r2SCAN+rVV10 run on rhombohedral In2B3N3As2 (space group R3m), P = 1.5 GPa finished: relative change in volume ΔV/V0 = -1.793 %
rev-vdW-DF2 run on rhombohedral GeSi4C5 (space group R3m), P = 0.5 GPa finished: relative change in volume ΔV/V0 = -0.603 %